ordered Zr0.5Ti0.5Si(100) slab [P2_1/m], 15.4 Å slab by optB86b-vdW (remark: doubtful: it includes the strain energy of another functional's geometry) -> surface energy per unit area 2.06 J/m^2